When MgBeSn2P4 [I-4] is calculated with a thermal average over PBEsol's bands (fitted to HSE06's, with spin-orbit coupling), the conductivity effective mass of holes from the HSE06 band structure is 0.561 mₑ. When a (10-10) slab of La6MoO12 (lanthanum molybdenum oxide) [R-3] is calculated with r2SCAN+rVV10, the surface energy σ is 1.01 J m-2. When PrPdGeSi [Cmcm] is calculated with r2SCAN, from the optical spectrum, the plasma frequency ω_p of the free electrons is 4.76 eV. When YPdGa [Pnma] is calculated with r2SCAN with the coupling to phonons, the Sommerfeld constant γ from r2SCAN is 5.82 mJ/(mol K²). We ran r2SCAN+rVV10 on Bi1 C1 Y3 [Pm-3m] and found that its formation energy from the elements is -0.71 eV atom⁻¹. When Ge2 In1 Li1 Se6 [Cc] is calculated with HSEsol, of the electrons alone, at long wavelengths, the Δn is 0.092 and the refr. index is 2.406. We ran r2SCAN+D4 on hafnium trisulfide (HfS3) [P2_1/m] and found that its formation energy from the elements is -1.39 eV atom⁻¹. When Li2SnS3 [Cc] is calculated with r2SCAN, the mass per unit volume is 2.85 g cm⁻³, the E_compound − E_competing phases is -19 meV atom⁻¹ and the E_coh per atom is 3.60 eV atom⁻¹. In the lab, Li2SnS3 (monoclinic, C2/c) shows a density of 3.507 g/cm³ (X-ray density). We ran r2SCAN with independent particles and HSE06's gap on Mg2ZnTe3 (magnesium zinc telluride) [Cc] (gap: own, wavelength: 589, thickness: 500) and found that its polarization anisotropy of the absorption onset is 0.02 eV, its absorption coefficient at 589 nm is 0.00 per μm, its photovoltaic efficiency limit for an absorber thickness of 500 nm is 5.8 %, its electronic contribution to the relative permittivity at the independent-particle level is 5.79 and its constringence is 9.65. When intermetallic Ba2Rh2Sn [Immm] is calculated with r2SCAN, the G-modulus is 17 GPa and the tensile modulus is 46 GPa. We ran r2SCAN+rVV10 on CuCd2GaTe4 [I-42m] and found that its aa component of the lattice thermal conductivity tensor at 300 K (BTE with r2SCAN force constants) is 4.54 W m⁻¹ K⁻¹, its lattice thermal conductivity along the b axis at 300 K (BTE, r2SCAN) is 4.54 W m⁻¹ K⁻¹, its c-axis lattice thermal conductivity at 300 K from the Boltzmann transport equation with r2SCAN is 3.76 W m⁻¹ K⁻¹, its mean free path above which phonons carry half of the heat at 300 K (Boltzmann transport, r²SCAN) is 96.3 nm, its average LTC at 300 K excluding isotope scattering, from r2SCAN Boltzmann transport calculations is 4.34 W m⁻¹ K⁻¹ and its 4ph scattering rate Γ_4ph normalised by the total rate for heat-carrying modes at 300 K (BTE with r2SCAN force constants) is 18.9 %. When C1 Hf2 N4 [P-3m1] is calculated with HSE06, the theoretical lowest direct bandgap is 3.84 eV, the theoretical fundamental gap including spin–orbit effects is 3.52 eV, the mass per unit volume is 8.19 g cm⁻³ and the E_compound − E_competing phases is -7 meV atom⁻¹. We ran the bands' velocities (r2SCAN, with PBEsol's spin-orbit correction) on As2 Te1 Y3 [P-3m1] and found that its plasma energy ħω_p calculated with r2SCAN, including any SOC shift is 3.41 eV. When Pm6BiO12 [R-3] is calculated with r2SCAN, the formation energy from the elements is -3.12 eV atom⁻¹. We ran strained cells' stresses (r2SCAN+rVV10) on BaSr3Bi2O (barium strontium bismuth oxide) [I4mm] (temperature: 600, bands: hse06, carriers: electrons, doping: 19) and found that its P-wave modulus M as provided to AMSET is 72 GPa. When GaAlSb2 (gallium aluminum antimonide) [R3m] is calculated with r2SCAN+rVV10, the formation energy from the elements is -0.22 eV atom⁻¹. We ran r2SCAN on the (101) surface of Pd7Se4 [P21212] (remark: perhaps lowered by a distortion) and found that its surface energy σ is 0.87 J m-2. When NdCu3Ni4O12 (neodymium copper nickel oxide) [Im-3] is calculated with r2SCAN, the mass per unit volume is 6.79 g cm⁻³, the E_compound − E_competing phases is -23 meV atom⁻¹ and the D(E_F) is 0.17 per eV per atom. When ScInSn [Cmcm] is calculated with r2SCAN+rVV10, from the Fermi surface, the mean intraband plasma frequency is 4.77 eV. When Se3 Sn4 Te1 [Pm] is calculated with HSE06+D3, the theoretical band gap E_g is 0.76 eV. We ran linear response in r2SCAN on Sc3Si5 (scandium silicide) [P-62m] and found that its electron-phonon interaction constant λ is 0.51. When CoPd3Bi8 [P2/m] is calculated with r2SCAN+rVV10, the G-modulus is 25 GPa and the tensile modulus is 69 GPa. When Ag3Bi4O12 [Im-3] is calculated with r2SCAN+rVV10, the G-modulus is 51 GPa and the tensile modulus is 135 GPa. We ran BSE on r2SCAN on Bi1 Cl1 F8 [P-1] and found that its F K-edge XLD is 5.78 Mb and its redshift of the first fluorine K-edge peak from the conduction band onset by the Bethe-Salpeter equation is 3.8 eV. We ran r2SCAN+U with independent particles and r2SCAN+U's gap, where absorption reaches 1 per μm on Mg9V10O24 (magnesium vanadium oxide) [P-1] (remark: 0.78 eV above the gap) and found that its absorption onset (α = 1 μm⁻¹) is 1.50 eV. We ran LDA on Hf2Ta2C3 (hafnium tantalum carbide) [C2/m] (compare: mixture) and found that its V_LDA is 12.78 Å³/atom and its E_form calculated within the LDA is -0.852 eV atom⁻¹. When InAlO2 [R-3m] is calculated with r2SCAN, the volume is 11.7 Å³/atom. We ran HSE06 on Hg2ZnTe3 [Cc] and found that its total magnetic moment per atom is 0.00 μB per atom. When intermetallic In5Sn2Bi5 [C2/m] is calculated with r2SCAN+rVV10, the second-highest principal plasma energy divided by the highest is 0.94, the flat-surface solar absorptance is 18 %, the luminous transmittance in daylight (200 nm film) is 0.00 %, the plasmonic figure of merit −ε′/ε″ at 555 nm is 1.16, the reflectance at 555 nm is 78 % and the 555 nm reflectivity contrast between light polarizations is 8 points. We ran r2SCAN on PbSi3 (lead silicide) [P-4m2] and found that its G-modulus is 44 GPa and its tensile modulus is 109 GPa. When Ca1 Se1 Te1 Zn1 [R3m] is calculated with r2SCAN, the r2SCAN-calculated ε_inf is 5.48. When BaLaCuTe3 (barium lanthanum copper telluride) [Cmcm] is calculated with a fit to the RPA's screening (on r2SCAN's bands), the inverse screening length is 1.19 Å⁻¹.